Ag4PtAu (P-3m1), 4 + 4 superlattice | r2SCAN meta-GGA | cell volume per atom: 16.8 Å³/atom
VCrPt2 (P4/mmm), 1 + 1 superlattice | TM | cell volume per atom: 13.6 Å³/atom